Formula	Symmetry	Functional	Result
trigonal Ti3NbIn2N2	P3m1, #156	DFT (r2SCAN)	ρ 7.04 g/cc; ΔE vs. competing phases 36 meV atom⁻¹; cohesive energy 5.45 eV per atom; total DOS at the Fermi energy 0.54 per eV per atom
orthorhombic ErGeH	Cmcm, #63	r²SCAN+rVV10	ρ 9.05 g/cc; ΔE vs. competing phases -35 meV atom⁻¹; total DOS at the Fermi energy 0.17 per eV per atom